With r2SCAN meta-GGA, we obtain for the (110) face of PbAl₂O₄ in Ama2, #40 a specific surface energy of 1.27 J m⁻².